Simulation summary

| compound | space group | case | method | net magnetization [Bohr magnetons per atom] |
|---|---|---|---|---|
| orthorhombic Sb₂Co₂Ga₂O₉ | Pbam | - | PBE+U | 0.00 |
| tetragonal Y₂Ti₂O₃S₃ | P4̄m2 | at 7.5 GPa | DFT (LDA) | 0.00 |
| tetragonal BaMnAsBi | I4/mmm | - | DFT (LDA) | 0.00 |
| MnFeCo3Ni3 | P4mm | +2% uniaxial strain along [110] | DFT (PBE) | 1.41 |